DFT results

Calculations on a neutral vacancy on the Sn sublattice (V<sub>Sn</sub>) (site 1 of 5) in ordered Sn<sub>0.3125</sub>Ge<sub>0.6875</sub> in No. 1 (supercell of 48 atoms) with r²SCAN yield an average DOS within approximately ±0.4 eV of the Fermi level of 0.154 states/eV per atom.

With r²SCAN+D3(BJ), we obtain for a neutral S vacancy (site 2 of 3) in MoVS3Se in Pmm2 (24-atom cell) an average DOS within approximately ±0.4 eV of the Fermi level of 0.424 states/eV per atom.

Calculations on a neutral vacancy on the Bi sublattice (V<sub>Bi</sub>) (next to 3 Al and 1 Ga) in ordered Ga<sub>0.5</sub>Al<sub>0.5</sub>Bi in No. 160 (supercell of 28 atoms) with LDA yield an average DOS within approximately ±0.4 eV of the Fermi level of 0.366 states/eV per atom.

Calculations on Au<sub>15</sub>GaCa<sub>12</sub> in No. 148 with r²SCAN yield an average DOS within approximately ±0.4 eV of the Fermi level of 0.431 states/eV per atom.